{"formula": "Mg₅YPt intermetallic", "sg": "Cmcm", "case": "Ca_Mg (10-fold site), 1 in 30", "xc": "LDA", "remark": "doubtful: it includes the strain energy of another functional's geometry", "substitution energy [eV]": 0.03}
{"formula": "Fe₃PtNi₂ intermetallic", "sg": "Cmmm", "case": "(100) slab, 3.6 Å film", "xc": "LDA", "remark": "doubtful: it includes the strain energy of another functional's geometry", "specific surface energy [J/m²]": 3.05}